NaLi₃Sr₂Se₄ (space group Cm) by r²SCAN (remark: doubtful) => mean electron mass 0.63 m_e
ordered Si₀.₂₅Ge₀.₇₅ (space group Cmcm) by PET-MAD-S 1.6 (machine-learned potential) => energy of formation 0.00 eV/atom